[PBE] AgMg (B2) phase at Mg richness 0.5: averaged surface energy = 0.845 J m-2